La4Pb2I3 (P-3m1) by optB86b-vdW → volume per atom 37.8 A^3/atom
(01-15) ThPr surface (R-3m) by r²SCAN → electron work function 3.16 eV
(110) RhFeAs4 surface (P2/m) by r²SCAN (remark: on (110), O next to Fe, H to As) → r2SCAN H2O* dissociation barrier 0.99 eV, r2SCAN H2O(g) dissociative chemisorption barrier 0.54 eV, r2SCAN final-state (FS) energy of H2O split into neighbouring adsorbates 0.08 eV, H2O dissociation TS energy (r2SCAN) 0.542 eV
(110) beta-Ta3Ge surface by r²SCAN (remark: on (110), with the saddle 0.58 eV below the gas) → r2SCAN H2O(g) dissociative chemisorption barrier 0.00 eV
HfMnFe4 (F-43m), neutral Fe vacancy by r²SCAN → net moment change per monovacancy (ΔM_vac) 1.81 μB
AgMg4Ti5O16 (P1) by r²SCAN → magnetization M 0.00 μB per atom
AuBe5-type Ni5Hf by r²SCAN → density 10.85 g/cm^3, formation energy with respect to competing phases 19 meV/atom, atomization energy per atom 5.25 eV atom⁻¹, DOS(EF) 0.70 per eV per atom
InSiTe3 (P-31m), S_{i} defect by the study of a defect (r2SCAN+rVV10, against HSE06's band edges) → ΔHf of the defect at EF = E_VBM + Eg/2 in its most favorable growth limit 1.63 eV, interstitial formation energy at mid-gap (elemental reference) 0.71 eV
SnHgCu2Se2S2 (C2) by r2SCAN+rVV10 → volume per atom 22.6 A^3/atom
RhBi17Y6O36 (P1), non-spin-polarized by r²SCAN → E_f -1.84 eV atom⁻¹
HfZr2O (Pnna), (001) surface by r²SCAN → electron work function 3.00 eV
Zr4GaN3 (P63/mmc), dilute Cu solute by r²SCAN → Cu solution energy E_sol 0.62 eV, heat of solution of copper at its solubility limit 0.71 eV, relaxation volume of the Cu solute -1.0 Å^3, enthalpy of solution at saturation relative to that from the pure element 0.09 eV
Al5As3Se3 (Cm) by r2SCAN+rVV10 → density 3.82 g/cm^3, formation energy with respect to competing phases 25 meV/atom, atomization energy per atom 4.03 eV atom⁻¹
MoSeS (P-3m1), Ge_{S} defect by the study of a defect (r2SCAN+rVV10, along one configuration coordinate) → defect luminescence FWHM at 300 K 0.14 eV
TiAl2Si (I4/mmm), (112) surface by RPBE → RPBE molecular adsorption energy of H2 -0.15 eV
Ba3Pb2B3O9Br (C2221) by r2SCAN+U, at the ground state's structure → estimated depth of the Ce³⁺ 5d level below the conduction band edge 0.22 eV